First-principles data

[GGA-PBEsol] ordered NbAs0.5P0.5 (Cm): E_f = -0.92 eV per atom
[rMS-RPBEl] TiAl2 (Cmmm), Si substituting for Al (site 1 of 3), 1 in 24: density of electronic states g(E) within roughly 0.4 eV on either side of the Fermi level = 0.446 states/eV per atom
[MACE-MPA-0 (machine-learned potential)] Zr4I8BrCl3 (Cm) (remark: doubtful: it includes the strain energy of another functional's geometry): E_f = -1.37 eV per atom
[GGA-PBEsol] Pt2NiCu3, (001) film, thickness ≈ 11 Å, indices referred to the ordered cell, Fe substituted for the outermost Cu: mean nearest-neighbor separation = 2.545 Å, z_max − z_min of the atomic positions = 9.092 Å, nearest-neighbour separation between a substitutional atom and the host film = 2.529 Å
[GGA-PBEsol] Sr2FeGa3 (P63/mmc), Al atom occupying a Fe lattice site (Al_Fe), sublattice concentration 1/6 (remark: not the ground state): density of electronic states g(E) within roughly 0.4 eV on either side of the Fermi level = 0.655 states/eV per atom, near-EF spin polarization = -32.51 %, total magnetic moment per cell = 9.38 μB, largest local spin magnetic moment μ_spin = 2.228 μB
[GGA-PBEsol] RuCuAl2(110) surface (Fm-3m), 6.3 Å thick film: surface formation energy = 1.64 J m⁻²
[r²SCAN] Y2IrNi3 (R-3m), neutral Ni antisite on the Y site (Ni_Y), cell size N_atoms = 24: average outward displacement of the defect's nearest neighbors = -0.065 Å, maximum host-atom displacement Δr_max = 0.313 Å
[r²SCAN+D4] BaI2O6 (C2/c), Cl atom occupying an O lattice site (Cl_O) (site 3 of 3), sublattice concentration 1/24: substitution energy = 1.85 eV
[PET-OMAD-S (machine-learned potential)] Ca2CdAsSb (Cmc21): volume = 26.9 A^3/atom
[GGA-PBEsol] Sc5Ag4Zn(101) surface (P4/mmm), 6.6 Å thick film (remark: doubtful): density of electronic states g(E) within roughly 0.2 eV on either side of the Fermi level = 1.199 states/eV per atom
[r²SCAN] PdAuIn4 (P4/mmm): density of electronic states g(E) within roughly 0.2 eV on either side of the Fermi level = 0.328 states/eV per atom
[r²SCAN] InAl2As2Sb (P3m1), Se atom occupying an As lattice site (Se_As) (site 3 of 4), sublattice concentration 1/12: lattice constant a = 4.219 Å, lattice parameter c = 20.89 Å, average distance from the dopant site to its 4 nearest neighbors = 2.626 Å, relative change in mean atomic volume = 0.668 %